{"formula": "near-interfacial F_i defect in an a-HfO2/a-InGaZn4O7 stack", "case": "4.6 Å from interface 1 in a-HfO2, bonded to 2 Hf for q = +1 and to 3 Hf for q = -1", "xc": "HSE06 hybrid DFT", "remark": "one site in one model; includes a wider rearrangement of the stack; involves a charge at which the stack's own anions bond to each other; its depth differs with its charge; this method missed its lab check", "effective correlation energy U (charge 0) [eV]": -0.39}
{"formula": "O vacancy near the interface of SiO2 on Si3N4 (model 2)", "case": "layer: amorphous SiO2, distance from interface 1: 1.3 Å, bonded atoms: 2 Si", "xc": "HSE06 hybrid DFT", "remark": "one site in one model; includes a wider rearrangement of the stack; this method missed its lab check", "effective correlation energy U (charge -1) [eV]": 0.48}